Computed values

Task: estimate the HSE06 on r²SCAN+rVV10 geometries result for a slab model of the monoclinic Hf0.5Zr0.5O2 (100) surface (P21/c, free-standing, 6 cation layers) (Hf/Zr alternating plane by plane, coverage of 2 added O (as peroxide) per 27 Å² on each face) (remark: this method missed its lab check; the k-mesh can miss a band edge).
Answer: average bulk-referenced IP of the two surfaces 10.09 eV

Task: estimate the HSE06 on r²SCAN+rVV10 geometries result for a free-standing (100) film of 5 cation layers cut from antipolar orthorhombic (Pbca) ZrO2 (indexed on a 10.1 × 5.3 × 5.1 Å cell, bare) (remark: this method missed its lab check; it may have no barrier to the lower form; only metastable; the k-mesh can miss a band edge).
Answer: bulk-referenced ionization potential on the side with the higher vacuum level 8.52 eV and ionisation potential from the bulk valence band maximum at the lower-vacuum-level face 8.42 eV

Q: What does r²SCAN+rVV10 give for a free-standing (101) film of 8 cation layers cut from polar orthorhombic (Pca21) HfO2 (polar axis c, with 4 H2O taken up on each face and 1 × (H⁺ taken off on the positive face and H⁺ added on the negative face) per 36 Å² cell) (remark: the same calculation in HSE06 missed its lab check; some molecules are loosely bound and turn easily; sensitive to the arrangement of H; the k-mesh can miss a band edge)?
A: The IP (bulk VBM, P⁺ surface) is 6.52 eV and the ionization energy from the bulk VBM at the negative polar surface is 4.92 eV.